DFT results

Compound & System & Theory & Remark & Result \\
\hline
OH-covered Cu$_{2}$O(100) (5.6 bridging OH per nm²), a model for native Cu oxide & reaction [C4H9O3P]H* + Ru(EtCp)2 → [C4H9O3P]Ru(EtCp)* + EtCpH (Ru(EtCp)2 = bis(ethylcyclopentadienyl)ruthenium) at a full inhibitor layer of butylphosphonic acid (bound by BuPO3H2 + OH* → PC4H10O3* + H2O; 5.6 per nm²), less one molecule per cell,, slab cell with a surface area of 1.43 nm² & r2SCAN+rVV10 & not checked against measurements; from a constrained structure, not a true saddle; the reference layer relaxed to a lower form & ΔE$_{TS}$ (vs. separated reactants) 4.43 eV; transition-state energy relative to the adsorbed state 5.17 eV \\
H2O2 adsorbed on Si0.5Ge0.5(100)-(2×1), with one H on each dimer atom & coverage 0.82 per nm², intact & HSE06-D3//r2SCAN+rVV10 & not checked against measurements; one random arrangement of the alloy; at best metastable, as a reacted form is lower in r2SCAN+rVV10 & adsorption energy, defined as E(adsorbate/surface) − E(surface) − E(free adsorbate) -0.27 eV \\
a-InGaZnO (In:Ga:Zn = 1:1:2) & Zn atom (neighbours O at 1.90, 1.96 and 2.00 Å; nearest metal Zn at 2.56 Å; 1.77 Å from the defect) with the most spin in its sphere at an O vacancy (charge +1; the missing O was bonded to 1 In, 1 Ga and 2 Zn; nearest metals Zn at 1.8 Å, Zn at 2.1 Å, In at 2.1 Å, Ga at 2.4 Å and Zn at 3.5 Å) & HSE06 on r2SCAN geometries & a learned potential made the glass; it may ionize in a larger cell; this form is never the stable one in HSE06 & s-orbital spin population in the atom's PAW sphere 0.050 electrons; p-projected spin density integrated over the atomic PAW sphere 0.051 electrons; d-projected spin population within the atomic PAW sphere 0.013 electrons \\
a-SiO$_{2}$ (4.1 Si-CH$_{3}$/nm²) & surface Si atom (bonded to 2 O and C, and to Cl of the adsorbate; 1.9 Å below the adsorbate-free surface's top heavy atom) beside reacted BCl3 (split into CH3BCl2 (with CH3 from the slab, with no bond to the surface) and Cl (on Si)), surface coverage 0.69 nm⁻² & r2SCAN+rVV10 & one small patch, and a learned potential made the glass; other products may be lower & minimum Si–O bond length 1.62 angstrom; maximum Si–O bond length 1.64 angstrom; length of the Si–C bond 1.83 angstrom; d(Si–Cl_ads) 2.04 angstrom \\
reaction [Co(H$_{2}$O)$_{6}$]²⁺ + C$_{2}$F$_{3}$O$_{2}$⁻ ⇌ [Co(C$_{2}$F$_{3}$O$_{2}$)(H$_{2}$O)$_{5}$]⁺ + H$_{2}$O in aqueous solution & ligand, in any protonation state: trifluoroacetate & LC-ωPBE-D3(BJ)/SMD//B3LYP-D4 with no outer waters & the same calculation in ωB97M-V/SMD missed its lab check; the method's mean absolute error on like measurements is 8.8 log units & decadic logarithm of the complexation constant at 25 °C 2.3 \\
AlN, layered hexagonal, buckling suppressed by constraint, In dopant on 50% of cation sites & zero pressure, one Al$_{24}$In$_{24}$N$_{48}$ SQS & DFT-r2SCAN & not checked against measurements & energy difference from the wurtzite phase, E − E$_{wurtzite}$ 344.9 meV per formula unit \\
TiO$_{2}$ (anatase, 8 f.u. cell, 3 Te in place of Ti) & single SQS, zero stress, space group P1 & DFT-PBEsol & not checked against measurements; the anatase cell is partly reconstructed & minimum Γ-point optical phonon wavenumber (24-atom cell, without LO/TO splitting) 40 1/cm; ω$_{max}$(Γ) (optical modes, 24-atom cell, no LO-TO splitting) 852 1/cm \\
the gas-phase dissociation AlMe(SiH3) → Al(SiH3) + CH3 & - & r2SCAN-D4//ωB97X-D3(BJ) & not checked against measurements & BDE(0 K) 2.22 eV \\